Simulation summary

1. adsorbate-free Ta(110) surface, ordered monolayer of the thiol C6H6S (R-SH → RS* + ½ H2, R = phenyl): optB88-vdW on rev-vdW-DF2 geometries (remark: not checked against measurements; a small difference, which magnifies errors; at one density or more, a ring has leant over, and binds through its carbons; at one density or more, a packing with broken molecules is lower, so the layer may not last) ΔE per added molecule (3.72 → 4.35 molecules/nm², ΔE < 0 favorable) -2.1 eV
2. CH3CH2CHCH2 on Rh(100): rev-vdW-DF2 ZPE change on adsorption -0.05 eV, net Bader charge of the adsorbate -0.09 e, change in work function due to adsorption of one adsorbate per 1.16 nm² -0.61 eV, highest harmonic wavenumber of the adsorbate 3015 cm⁻¹